{"compound": "orthorhombic BaPd2Zn2", "space_group": "Fddd, orthorhombic", "method": "r2SCAN", "bulk modulus K [GPa]": 49}
{"compound": "In", "space_group": "I4/mmm", "method": "PBEsol", "bulk modulus K [GPa]": 45, "lab value": "bulk modulus 41.1 GPa (fct)"}
{"compound": "orthorhombic Nd3AlGe3", "space_group": "Imm2, orthorhombic", "method": "r2SCAN", "bulk modulus K [GPa]": 77}
{"compound": "Hf3Si2", "space_group": "P4/mbm", "method": "r2SCAN", "bulk modulus K [GPa]": 150}
{"compound": "trigonal Ag7Au2", "space_group": "P-31m, trigonal", "method": "r2SCAN", "bulk modulus K [GPa]": 114}
{"compound": "tetragonal ordered BeSe0.5S0.5", "space_group": "P-4m2, tetragonal", "method": "r2SCAN", "bulk modulus K [GPa]": 88}
{"compound": "orthorhombic gallium orthotantalate", "space_group": "Pnc2, orthorhombic", "method": "r2SCAN", "bulk modulus K [GPa]": 215}
{"compound": "hexagonal KSi2O3N", "space_group": "P6_322, hexagonal", "method": "r2SCAN", "bulk modulus K [GPa]": 80}